Calculated properties

| Compound | System | Method | Remark | Longitudinal sound speed along c at open circuit [km/s] |
|---|---|---|---|---|
| wurtzite ZnO with 33.3% Mg on the cation sublattice | 0 GPa, Zn32Mg16O48 quasirandom supercell, single configuration | HSE06 | not checked against measurements | 6.85 |